Calculated properties

Formula  Space group  Case  Method  Remark  Result
amorphous In-Zn oxide (In:Zn = 2:1)  -  O atom (bonded to 4 In; 3.31 Å from the defect) at interstitial H (charge +1; as a hydroxyl; nearest metals Zn at 2.4 Å, In at 2.8 Å, In at 2.8 Å, In at 2.9 Å and In at 3.2 Å)  HSE06 on r²SCAN geometries  such values missed their lab check; a learned potential made the glass; the sign means little, as η is near 1  C_Q(¹⁷O) -2.08 MHz
reaction Pt(CH3)3(Cp)* → Pt(CH2)(CH3)2(Cp)* + H* on Si-terminated PtSi(011) (axes b < a < c) precovered with 3.8 N(CH3)2 per nm²  -  1.58 nm² cell  harmonic transition-state theory on rev-vdW-DF2  this method missed its lab check on clean surfaces' barriers; may be too fast, as any rise to the separated fragments isn't counted  decadic logarithm of the forward rate coefficient in s⁻¹ at 200 °C -4.0; decadic logarithm of the forward rate coefficient in s⁻¹ at 300 °C -1.1; decadic logarithm of the forward rate coefficient in s⁻¹ at 400 °C 0.9; log10 of the reactive sticking probability at 300 °C, assuming no blocking by the layer -15.2
Ga-Zn-O in the amorphous phase (Ga:Zn at. ratio 1:5)  -  O atom (bonded to 4 Zn; 3.79 Å from the defect) at interstitial H (charge -1; as a hydroxyl; nearest metals Zn at 2.3 Å, Zn at 2.3 Å, Zn at 2.4 Å, Zn at 2.4 Å and Zn at 2.5 Å)  r²SCAN  not checked against measurements; a learned potential made the glass; it may ionize in a larger cell; metals trap two of the electrons, and in HSE06 such forms are almost never as stable as charge +1; includes a lasting rearrangement of the glass; without the cell's charged background, about 0.2 eV higher per unit of positive charge; with the core hole its sign may differ  O 1s XPS binding energy shift (initial-state approximation) referenced to the mean of all O sites in the defect-free film -0.42 eV; ΔE$_{B}$(O 1s, initial state) with respect to the same site in the defect-free cell -0.23 eV
first-order saddle point on the gas-phase ligand-exchange pathway from Co(CH$_{2}$CHCH$_{2}$)(CO)$_{3}$ + BCl$_{3}$ to CoCl(CO)$_{3}$ + BCl$_{2}$CH$_{2}$CHCH$_{2}$  -  singlet path, step 1 of 2  ωB97X-D3(BJ)  -  d(B–C) for the bond formed by the reaction 1.63 Å; B-C Mayer bond order (bond formed by the reaction) 0.97
m-HfO$_{2}$  -  Sn–Li complex (Sn$_\text{Hf}$–Li$_\text{i}$), net spin 1 μB at charge 0 and 0 μB at charge -1, in a metastable form at charge 0  DD-r²SCAN + one-dimensional multiphonon theory with HSE06 coupling  one charge is never the lowest (negative U); such values missed their lab check badly, and real capture can be far faster  direct MPE electron capture cross section at 300 K (initial charge 0) 4.2e-16 cm²
alpha-Al$_{2}$O$_{3}$  -  N–Cu complex (N$_\text{O}$–Cu$_\text{i}$), charge +1, spin 1/2, about C1 symmetry, nucleus: O with 4 Al at 1.89 to 2.06 Å and 1 Cu at 2.03 Å, 2.03 Å from the atom with the most spin  r²SCAN on HSE06 geometries  -  e²qQ/h for ¹⁷O 1.79 MHz; local spin population from Voronoi analysis 0.041 electrons
gaseous FeI2(CO)2  -  name: dicarbonyldiiodoiron  binary-encounter-Bethe (BEB) theory on G0W0 levels//ωB97X-D3(BJ)  not checked against measurements; a ground state's spin is unsure  σ$_{max}$ (total electron-impact ionization) 19.8 Å²; electron energy E$_{max}$ at peak ionization cross section 69 eV
Ta$_{2}$C  P-3m1, no. 164  one Cl atom captured by the Ta monovacancy, Cl next to 3 Ta and 3 C  r²SCAN  rough, from a coarse k-mesh  V$_{rel}$ 3.5 Å^3
bilayer of MoSiGeN4 (N-Si-N-Mo-N-Ge-N from the bottom) on MoSi2N4 sliding from AbBcBbA BaAcAaB to AbBcBbA CbBaBbC stacking  -  sites lettered from the bottom, anions in capitals, strained to a common lattice  HSE06-D3(BJ) on r²SCAN+rVV10 geometries  not checked against measurements  change in the electrostatic potential jump, upper minus lower vacuum -0.8 mV; half the magnitude of the change in 2D out-of-plane polarization on switching 0.003 pC/m
diamond-cubic Ge  Fd-3m, no. 227  In–vacancy pair (InGe–VGe), at the measured lattice, charge -1, atom: In with 6 Ge at 2.83 to 2.88 Å, part of the defect  r²SCAN ΔSCF  such values missed their lab check, which had only other elements; the ground state's spin is unsure; one k-point can split like atoms by about 0.3 eV; less sure, as charge may have moved towards the hole  ΔE$_{B}$(In 3d) relative to In_Ge (q = -1) 0.38 eV; In 3d XPS shift due to final-state effects (referenced to indium substituting for germanium in the -1 charge state) -0.07 eV
the aqueous conversion of [Y(C2H5O7P2)(H2O)6] (square antiprismatic, singlet, ligand bound by 2 phosphoryl O, protonated at alcohol O and phosphoryl O) to [Y(C2H5O7P2)(H2O)5] (dodecahedral, singlet, ligand bound by 3 phosphoryl O, protonated at alcohol O and phosphoryl O)  -  balanced by liquid water; ligand, in any protonation state: 1-hydroxyethane-1,1-diphosphonate  PBE0-D3(BJ)/SMD//B3LYP-D4 with no outer waters  not checked against measurements  standard-state Gibbs free energy change (25 °C) -2.9 kJ mol⁻¹
dissociation of adsorbed cyclo[C(CH$_{2}$CH$_{3}$)(SiH)CHCHCHCH] into adsorbed EtCp and SiH on the Co/Si-terminated (110) surface of CoSi$_{2}$  -  -  harmonic transition-state theory on rev-vdW-DF2  this method missed its lab check on barriers  decadic logarithm of the forward rate coefficient in s⁻¹ at 200 °C 8.0; decadic logarithm of the forward rate coefficient in s⁻¹ at 300 °C 9.0; decadic logarithm of the forward rate coefficient in s⁻¹ at 400 °C 9.8; common logarithm of the rate constant of the back reaction in s⁻¹ per site, at 300 °C and unit coverages 3.7
addition of H$_{2}$O to aqueous [Mn(C$_{6}$H$_{6}$O$_{7}$)(H$_{2}$O)$_{3}$] with loss of H⁺ to form [Mn(C$_{6}$H$_{5}$O$_{7}$)(H$_{2}$O)$_{4}$]⁻  -  ligand, in any protonation state: citrate  ωB97M-V/SMD//B3LYP-D4 with no outer waters and a literature proton hydration energy  this method missed its lab check; the method's mean absolute error on like measurements is 4.1 log units  pK_a at 25 °C 7.0; standard Gibbs free energy of reaction at 25 °C 39.9 kJ mol⁻¹
amorphous oxide with a metal composition of In:Ga:Zn = 1:4:1  -  O atom (bonded to 2 Ga and 1 Zn; 3.55 Å from the defect) at an O vacancy holding one H (charge -1; as H on metal; the missing O was bonded to 1 In, 1 Ga and 1 Zn; nearest metals Ga at 1.5 Å, In at 1.8 Å, Zn at 2.3 Å, In at 3.4 Å and Ga at 3.6 Å)  LAK on r²SCAN geometries  such values missed their lab check; a learned potential made the glass; metals trap two of the electrons, and in HSE06 such forms are almost never as stable as charge +1  C_Q(¹⁷O) 5.76 MHz
reaction Rh(cyclo[CH2CH2CHCHCH2CHCHCH])(Cp)* → Rh(Cp)* + cyclo[CH2CH2CHCHCH2CHCHCH]* on Rh(100)  -  -  RPBE//rev-vdW-DF2  this method puts whole depositions too far uphill; an adsorbate's ring lies on the surface, and has nearly left its metal  ΔE of reaction with adsorbates at infinite separation -1.12 eV
Zn6 cluster on Ti(0001)  -  lowest form found, unreacted with the surface  r²SCAN+rVV10  this method missed its lab check; a larger cell may hold a lower, longer shape; the slab's magnetism may be an artefact  energy released per atom when isolated adatoms aggregate into the cluster (positive if exothermic) 0.24 eV; E$_{detach}$ (one atom to an isolated adatom) 0.40 eV; per-atom energy with the bulk metal as zero -0.26 eV; E$_{b}$/n relative to isolated gas-phase atoms (positive = bound) 1.95 eV; E$_{frag}$ (4 + 2 atoms, fragments adsorbed) 0.60 eV; E$_{frag}$ (3 + 3 atoms, fragments adsorbed) 0.48 eV
bare InAs (110) substrate  -  surface In atom (bonded to 3 As, and to N of the adsorbate; 0.2 Å below the adsorbate-free surface's top heavy atom) beside the adsorbed product of the step Hf(NMe2)4 → Hf(NMe2)3* + NMe2*, coverage 0.64 per nm²  PBEsol ΔSCF on r²SCAN+rVV10 geometries  its lab check passed, but had no case like this; its calibration, in a metal, may not carry over; the product may have lower forms  E$_{B}$(In 3d5/2) (adsorbate-free surface E$_{vac}$ = 0, calibrated to one experimental line) 448.59 eV
amorphous In-Zn oxide (In:Zn = 5:1)  -  In atom (bonded to 5 O at 2.06 to 2.29 Å), defect-free, quenched sample 5  r²SCAN  such values missed their lab check, which had only other elements; a learned potential made the glass  ¹¹⁵In quadrupolar coupling constant C_Q 235 MHz; EFG asymmetry parameter η 0.38
SiH$_{3}$Cl(ads) → SiH$_{2}$Cl(ads) + H(ads) on WSi$_{2}$(112) (tetragonal, Si termination, Cl precoverage 8.0 nm⁻²)  -  1.24 nm² cell  r²SCAN+rVV10//rev-vdW-DF2  the same calculation in rev-vdW-DF2 missed its lab check on clean surfaces' barriers; the surface itself rearranges; the layer has a lower arrangement that the search missed; the layer rearranges into a higher form than its reference, and a lower one may exist; may include a further rebuilding of the surface  barrier height from the adsorbed reactant to the transition state 1.64 eV
wurtzite GaN  P63mc  B on Ga's site next to interstitial F, charge 0, spin 1/2, about Cs symmetry  r²SCAN on HSE06 geometries  -  combined contribution of all boron atoms to the net spin magnetisation 0.01 electrons; combined contribution of all fluorine atoms to the net spin magnetisation 0.06 electrons; combined contribution of all gallium atoms to the net spin magnetisation 0.00 electrons; combined contribution of all nitrogen atoms to the net spin magnetisation 0.92 electrons
theta-TaN  P-6m2, no. 187  Ta-vacancy-assisted migration of Ta-site W, path: the lowest for long-range travel along one line  PBEsol  not checked against measurements  E$_{m}$ 3.85 eV
amorphous InGaZnO4  -  O atom (bonded to 2 In and 1 Ga; 3.53 Å from the defect) at an O vacancy holding two H (charge 0; as one H on metal and a hydroxyl; the missing O was bonded to 3 In; nearest metals In at 2.0 Å, In at 2.2 Å, In at 2.3 Å, Zn at 3.0 Å and In at 3.2 Å)  r²SCAN  such values missed their lab check; a learned potential made the glass; includes a lasting rearrangement of the glass  C_Q(¹⁷O) 5.49 MHz; EFG asymmetry parameter η 0.34
α-cristobalite SiO$_{2}$(101) slab bearing 4.9 single silanols (≡Si-OH) per square nanometer of surface  -  band of the antisymmetric C-H stretch of CH3 bonded to C (4 modes per cell) at the reacting site after the step O-SiMe3* + SiH2(NEt2)2 → O-SiH2(NEt2)* + SiMe3(NEt2) (earlier: SiMe3(NMe2) binds at O-H and loses NMe2 as HNMe2), 1.6 nm² cell  r²SCAN+rVV10  not checked against measurements; the product may have lower forms  per-cell infrared absorption intensity for light polarized normal to the surface 24 km/mol
AlN (wurtzite), Sr content 12.5% and Si content 12.5% of cation sites  -  stress-free, one quasi-random Al36Sr6Si6N48 cell, lowest unconstrained path found for polarization reversal in 48 formula units  LDA  not checked against measurements  ΔE$_{sw}$ (switching barrier) 61.3 meV per formula unit
β-Si$_{3}$N$_{4}$(0001) slab capped with 6.0 NH$_{2}$/nm² and 6.0 NH/nm²  -  etch step (*N)2(*NH)Hf(NH2) + HCl(g) → (*N)2(*NH)HfCl + NH3(g) (HCl replacing NH2; Hf in place of the reacting Si atom; the site also has a dative bond to *NH), 1.50 nm² cell  r²SCAN+rVV10  the saddle covers only a later part of the step; the saddle may be that of another motion  zero-point correction to the activation barrier (from the start of the path) -0.06 eV; ΔE$_{ZPE}$ of the transition state vs. separated reactants 0.18 eV
the reactant complex of the gas-phase protolysis AlH(CH3)(OH) + H2O → AlH(OH)2 + CH4  -  singlet  ωB97M-V//ωB97X-D3(BJ)  not checked against measurements  ΔH(298 K) relative to separated reactants -74.6 kJ mol⁻¹
cubic In$_{2}$O$_{3}$  -  Hf–Mg complex (HfIn–MgIn), charge +1, spin 1/2, on the In site with 6 O at a mean 2.18 Å and the In site with 6 O at a mean 2.19 Å, about C1 symmetry, nucleus: In with 5 O at 2.09 to 2.19 Å, 2.58 Å from the atom with the most spin  DD-PBE0 on HSE06 geometries  the isotropic part lacks core polarization  ¹¹⁵In isotropic hyperfine constant -210 MHz; b(¹¹⁵In) (A∥ = a + 2b) 1.68 MHz
W_6 on bare La$_{2}$O$_{3}$(0001) (hexagonal phase)  -  unreacted with the surface  PBEsol  the same calculation in r2SCAN+rVV10 missed its lab check; rests on an intact structure that is metastable against reacting with the surface; the flat form isn't level  energy change on going from the flat-lying to the heaped or upright form -0.67 eV
C-doped anatase TiO$_{2}$ (1 C replacing Ti per 16 f.u.)  -  stress-free, space group P1, the ideal anatase cell's axes a ≤ b, single domain at 0 K and fixed strain  PBEsol  the same calculation in r2SCAN+rVV10 missed its lab check; the cell is polar, so this may be a frozen ferroelectric's response  b-axis large-signal dielectric constant κ for a ±1 MV/cm field swing 55.7; polarization change ΔP along b under a field of 1 MV/cm applied in the stiffer sense 4.68 μC/cm2; stored energy density U under an electric field of 1 MV/cm in the less polarizable sense along b 2.30 J/cm³; b-axis polarisation at 1 MV/cm relative to zero field (softer sense) 5.01 μC/cm2; dielectric energy density at 1 MV/cm applied in the more easily polarised sense of the b axis 2.50 J/cm³
HfZrO$_{4}$  Pc, no. 7  N–Ti complex (NO–TiHf), polar orthorhombic phase, Hf and Zr in alternate (001) planes, charge +3, on the O site with 2 Hf at 2.04 to 2.13 Å and 1 Zr at 2.17 Å, atom: Ti with 6 O at 1.91 to 2.23 Å and 1 N at 1.98 Å, part of the defect  r²SCAN ΔSCF  such values missed their lab check, which had only other elements  ΔE$_{B}$(Ti 2p) relative to Ti_Hf (q = 0) -0.13 eV; initial-state Ti 2p binding-energy shift with respect to the Ti_Hf defect with charge 0 -0.25 eV; Ti 2p XPS shift due to final-state effects (referenced to titanium substituting for hafnium in the 0 charge state) 0.12 eV
wurtzite InN  P6$_{3}$mc, no. 186  Nb at the In position (NbIn), with the pure elements as reservoirs  HSE06  an unsure finite-size correction; a hybrid suits this metal reservoir poorly; not checked against measurements  E$_{form}$ (E$_{F}$ at midgap) -4.62 eV; most stable charge state with the Fermi level at midgap 2 e; formation energy at the VBM for charge state +2 -5.30 eV
the aqueous reaction H3PO4 + Al(OH)2(OAlCl2(H2O))(H2O) → P(O)(OH)2(OAlCl2(H2O)) + Al(OH)3(H2O)  -  undissociated molecules at 1 mol/L in pure water, no explicit solvent  ωB97M-V/C-PCM//B3LYP-D4  checked against only a few measurements  ΔG at 25 °C 12.1 kJ mol⁻¹